Calculated properties

When an In atom (neighbours O at 2.16, 2.16, 2.18, 2.19, 2.27 and 2.42 Å; nearest metal In at 3.22 Å; 6.21 Å from the defect) at an O vacancy holding one H (charge 0; as H on metal; the missing O was bonded to 2 In and 1 Ga; nearest metals Ga at 2.1 Å, In at 2.4 Å, In at 2.8 Å, In at 3.2 Å and In at 3.5 Å) in amorphous InGaZnO_x (In/Ga/Zn molar ratio 10/1/1) is calculated with r2SCAN (remark: a learned potential made the glass; it may ionize in a larger cell; this form is never the stable one in HSE06), the local s spin magnetization inside the PAW sphere is 0.004 electrons, the atomic p spin population (PAW sphere) is 0.002 electrons and the n$_{d}$↑ − n$_{d}$↓ in the atom's PAW sphere is 0.001 electrons.
When MoHCp(CO)3 adsorbed on Mo(110) precovered with 9.1 NH per nm² (supercell area of 1.75 nm²) is calculated with RPBE//rev-vdW-DF2 (remark: the same calculation in rev-vdW-DF2 missed its lab check on clean surfaces; an adsorbed state may be short-lived; it may split as it lands; the layer has a lower arrangement that the search missed), the adsorption energy, with more negative values meaning stronger binding is -1.10 eV and the adsorption energy difference from the bare surface (positive if weaker) is 1.79 eV.
We ran PBEsol on HSE06 geometries on Ca on Hf's site next to Nb on Hf's site in monoclinic HfO2 (P21/c) (charge 0, spin 1/2, about C1 symmetry, nucleus: Ca with 7 O at 2.21 to 2.40 Å, part of the defect, 2.27 Å from the atom with the most spin) (remark: this charge is never the stable one) and found that its quadrupole coupling constant e²qQ/h of ⁴³Ca is -1.52 MHz and its Voronoi atomic spin population ρ is -0.001 electrons.
We ran ωB97X-D3(BJ) on the activated complex in the gas-phase protolytic reaction ZrCl$_{4}$ + CH$_{3}$C(O)OH → Zr(CH$_{3}$C(O)O)Cl$_{3}$ + HCl (on the S = 0 spin surface) and found that its Zr···Cl separation in the bond undergoing cleavage is 2.77 Å, its MBO of the breaking Zr–Cl bond is 0.39, its H···O separation in the bond undergoing cleavage is 1.60 Å, its MBO of the breaking H–O bond is 0.12, its Zr-O distance (forming bond) is 2.08 Å and its Mayer's bond order for the nascent zirconium-oxygen bond is 0.82.
We ran HSE06 on r2SCAN geometries on a Zn atom (bonded to 4 O; 3.18 Å from the defect) at interstitial H (charge -1; as H on metal; nearest metals Zn at 1.7 Å, Ga at 1.8 Å, Zn at 2.2 Å, Zn at 3.0 Å and Zn at 3.1 Å) in gallium zinc oxide (amorphous, 1 Ga per 5 Zn) (remark: such values missed their lab check; a learned potential made the glass; usually not the lowest form at this charge) and found that its ⁶⁷Zn NQCC (C_Q) is 19.1 MHz.
We ran rev-vdW-DF2 on the band of the antisymmetric Ge-H stretch of GeH2 bonded to two Ge (mixed with the Ge-H stretch of GeH2 bonded to Ge; one mode per cell) at the reacting site after the step Ge2H6(g) → Ge2H5* + H* (at the two atoms of one dimer (bare Ge and bare Ge)) on adsorbate-free Si(001)-(2x1) (2.4 nm² surface cell) (remark: the product may have lower forms) and found that its mean bond distance of the stretching bonds is 1.544 Å.
When the band of the bend of OH bonded to two Zr (the 3rd highest in wavenumber of 4 such; 3 modes per cell) at the reacting site before the step O-H* + SiMe3(NMe2) → O-SiMe3* + HNMe2 on hydroxylated monoclinic ZrO$_{2}$(001) slab carrying 7.5 bridging OH groups per square nanometer (1.1 nm² surface cell) is calculated with r2SCAN+rVV10 (remark: not checked against measurements; less sure, as it couples to atoms that were held), the infrared intensity I$_{⊥}$ (per cell, field perpendicular to the surface plane) is 70 km/mol.
When CH$_{3}$CH$_{2}$CH$_{3}$ on Ir(100) is calculated with rev-vdW-DF2 (remark: this method missed its lab check on binding energies), the G$_{ads}$ (harmonic), 10 Pa, 200 °C is 0.61 eV, the G$_{ads}$ (harmonic), 10 Pa, 300 °C is 0.83 eV and the G$_{ads}$ (harmonic), 10 Pa, 400 °C is 1.05 eV.
When an In atom (with a share of the trapped electrons; neighbours O at 2.19, 2.20, 2.23, 2.27 and 2.29 Å; nearest metal In at 2.83 Å; 2.08 Å from the defect) at an O vacancy holding one H (charge -1; as H on metal; the missing O was bonded to 2 In and 2 Ga; nearest metals In at 1.8 Å, Ga at 2.0 Å, In at 2.1 Å, Ga at 2.5 Å and Ga at 3.7 Å) in amorphous In-Ga oxide (In:Ga = 1:2) is calculated with r2SCAN ΔSCF (remark: not checked against measurements; a learned potential made the glass; metals trap two of the electrons, and in HSE06 such forms are almost never as stable as charge +1; without the cell's charged background, about 0.2 eV higher per unit of positive charge), the In 3d chemical shift in binding energy, referenced to the average of all In sites in the defect-free film is -0.62 eV.
We ran ωB97M-V//ωB97X-D3(BJ) on the reactant complex of the gas-phase protolysis Ta(NH2)2Cl3 + NH3 → Ta(NH2)3Cl2 + HCl (singlet) (remark: not checked against measurements) and found that its ΔH_298 with respect to the isolated reactants is -98.7 kJ mol⁻¹.
When an intermediate of the gas-phase silylation Ir(acac)(CO)2 + Si2Cl6 → Ir(SiCl3)(CO)2 + SiCl3OC(CH3)(CHC(CH3)(O)) (singlet, whose only reacting bonds are the old Ir-O and the new Ir-Si, off the path; acac: acetylacetonate) is calculated with PW6B95-D3(BJ)//ωB97X-D3(BJ) (remark: not checked against measurements), the ΔH_298 with respect to the isolated reactants is -105.4 kJ mol⁻¹.
When a Ti atom (bonded to 5 N at 2.00 to 2.17 Å; 2.2 Å from the defect's centre; 4.5 Å into the electrode from the electrode's outer plane) at an N vacancy (4.4 Å into the electrode from the electrode's outer plane) in a stack of TiN(001)/m-HfO$_{2}$(010)/TiN(001) (+7.5 O/nm²) is calculated with PBEsol ΔSCF on r2SCAN geometries (remark: atoms' shifts narrowly missed their lab check; one small model of the interface), the XPS binding-energy shift of Ti 2p from the same atom's defect-free value is -0.21 eV, the Ti 2p core-level shift in the initial-state approximation, with respect to the same atom in the absence of the defect is -0.27 eV and the final-state (screening) contribution to the Ti 2p binding energy shift relative to the same atom in the defect-free structure is 0.06 eV.
When Ruddlesden-Popper Ba5Hf4O13 (stress-free, space group I4/mmm) is calculated with PBEsol (remark: not checked against measurements; its symmetry isn't settled), the wavenumber of the lowest-lying optic mode at the Brillouin-zone centre (44-atom cell, no LO–TO splitting) is 14 cm⁻¹ and the frequency of the hardest optical Γ mode in the 44-atom cell with no LO-TO correction is 817 cm⁻¹.
When a Ga atom (bonded to 4 O; 2.68 Å from the defect) at an O vacancy holding one H (charge +1; as H on metal; the missing O was bonded to 3 In and 1 Ga; nearest metals In at 2.3 Å, In at 2.4 Å, Ga at 2.4 Å, In at 2.5 Å and Ga at 2.8 Å) in amorphous InGaZnO_x (In/Ga/Zn molar ratio 2/3/1) is calculated with r2SCAN (remark: not checked against measurements; a learned potential made the glass; without the cell's charged background, about 0.2 eV higher per unit of positive charge; with the core hole its sign may differ), the initial-state Ga 1s core-level shift (CLS) from the mean Ga binding energy in the defect-free film is -0.09 eV and the Ga 1s binding energy shift in the initial-state approximation, relative to the same atom without the defect is 0.16 eV.
When an O atom (neighbours Zn at 1.90 Å (which has 3 O), In at 2.05 Å (5 O), Zn at 2.09 Å (4 O)) in amorphous InGaZnO_x (In/Ga/Zn molar ratio 2/2/1) (sample 7, generated by quenching, no defect introduced, smeared by 1 eV, energy axis anchored to the peak position measured for ZnO) is calculated with r2SCAN with half a core hole (remark: not checked against measurements; a learned potential made the glass), the O K-edge XAS peak cross-section (1st of 4 peaks) is 0.92 Mb, the O K-edge XAS peak cross-section (peak 2 of 4) is 0.77 Mb, the peak absorption cross section σ$_{peak}$ at the oxygen K edge (3rd peak out of 4) is 0.76 Mb and the O K-edge NEXAFS peak height (absolute cross section, 4th of 4 peaks) is 0.49 Mb.
We ran r2SCAN+rVV10 on the reaction La-O + H2S → La-SH + H-O of one molecule with one La-O bond in a-La$_{2}$Si$_{2}$O$_{7}$ (for one 2.43 Å La–O linkage taken as typical, its attacked La having 6 bonds to O and its outgoing O having 1 to Si and 2 to La, at 116° and 136° to the linkage) (remark: this method missed its lab check on reaction energies; a learned potential made the glass; other bonds change too; the search is unsure in glasses with a metal; the attacked bond doesn't fully break) and found that its ΔE$_{r}$ with respect to the isolated gas molecule and the empty glass host (exothermic if < 0) is 1.24 eV.